{"formula": "amorphous Co44Fe30Hf15B11", "xc": "r2SCAN meta-GGA", "remark": "a learned potential made the glass", "density [g/cm3]": 9.679, "average number of nearest neighbors per atom": 12.1, "mean bond length ⟨d⟩ [Å]": 2.578, "energy of formation from the elements [eV/atom]": -0.0382}
{"formula": "a-Zn31.7In9.2Ga2.8Si2.3O54.1", "xc": "r2SCAN meta-GGA", "remark": "a learned potential made the glass", "static dielectric constant ε0": 12.9}